Calculated properties

Fe3Co2PtNi2 in Fmmm was studied in r²SCAN (remark: doubtful: it relaxed to a cell whose proportions differ from the given one's by over 8%), where its total magnetic moment per atom equals 1.80 Bohr magnetons per atom.

Mn3PtNi2 in Pmma was studied in rev-vdW-DF2+SOC, where its D(E) averaged from about 0.4 eV below to about 0.4 eV above E$_{F}$ equals 0.797 states/eV per atom, its maximum site-projected spin moment equals 3.552 μB and its largest absolute orbital contribution to an atom's magnetic moment equals 0.065 μB.